Compound, Space group, Theory, Electronic permittivity by r2SCAN
MgHPO₄, "P2₁, no. 4", r²SCAN, 2.56
NaMgN, "P4̄2₁m, no. 113", r²SCAN, 5.08
CsAgH₂, "I4/mcm, no. 140", r²SCAN, 3.66
RhNbO₄, "Imma, no. 74", r²SCAN, 8.99
Mg(HSO₄)₂·2H₂O, "P1̄, no. 2", r²SCAN, 2.28
LaAlCO, "P4/nmm, no. 129", r²SCAN, 7.34
RbBi₂F₇, "C2/m, no. 12", r²SCAN, 2.74
CsCu₃Se₂, "P3̄m1, no. 164", r²SCAN, 5.05
K2SiO3, Cmcm, r²SCAN, 2.38
YInO₃, "Pnma, no. 62", r²SCAN, 4.22
CsCaBi, P4/nmm, r²SCAN, 6.10
NaBe(SO₄)(OH), "P2₁/c, no. 14", r²SCAN, 2.23